compound  space group  theory  volume [A^3/atom]
Bi4As2Se3S  Cm  SOGGA11  24.8